Calculations on monoclinic Hf1 O32 Ti7 Zn16 (C2/m, #12) with r2SCANh yield a bandgap calculated with spin–orbit coupling (SOC) of 2.90 eV, a volumetric mass density of 5.67 g/cm³ and an energy above the convex hull of competing phases of 39 meV/atom.
With TASK, we obtain for tetragonal Ag2 Al1 B1 O4 (I-4, #82) an excess of the minimum direct energy gap over Eg (DFT, TASK functional) of 0.35 eV.
With the study of doping limits (r2SCAN+rVV10, against HSE06's band edges), we obtain for spinel Lu2MgSe4 an n-type dopability limit below the conduction-band minimum (CBM) of -0.57 eV, a Fermi-level limit for hole doping, measured upward from the top of the valence band of 0.06 eV and a lower of the two doping limits, each measured into the gap from its band edge of -0.57 eV.
With r2SCAN+rVV10, we obtain for a (112)-oriented tetragonal C2 K2 surface (I41/acd, #142) a VBM depth below vacuum of 3.5 eV.